Simulation summary

Q: What does r²SCAN+rVV10 give for As_Mg in ordered Mg0.5Zn0.5Se (space group P-4m2) (chemically ordered alloy)?
A: The distance from the As atom to its nearest neighbour, Se (charge 0) is 2.58 Å, the displacement of the As atom from the lattice site (charge 0) is 0.70 Å, the distance from the As atom to its nearest neighbour, Se (charge -1) is 2.57 Å and the displacement of the As atom from the lattice site (charge -1) is 0.91 Å.